Simulation summary

With DFT-HSE06, we obtain for Ca on Y's site next to Zr on Y's site in cubic Y2O3 (Ia-3) (charge -1, spin 1/2, on the Y site with 6 O at a mean 2.28 Å and the Y site with 6 O at a mean 2.28 Å, about C1 symmetry, nucleus: Y with 6 O at 2.24 to 2.39 Å, 3.8 Å from the atom with the most spin) (remark: hardly checked against measurements for such a metal; the orbital term is left out, and may be large; the isotropic part lacks core polarization) a smallest-magnitude principal component of A(⁸⁹Y) of -11.6 MHz, an intermediate-magnitude principal value of the ⁸⁹Y hyperfine tensor of -12.9 MHz and a ⁸⁹Y principal hyperfine coupling constant (largest in magnitude) of -19.3 MHz.